rigid-ion Morse (force field) gives ordered Mg0.5Zn0.5O [Cm] (ordered Cm structure with 50% unlike-atom pairs) a relative energy taking the Cm atomic ordering with 56% unlike-species pairs as zero of 0.294 meV/atom.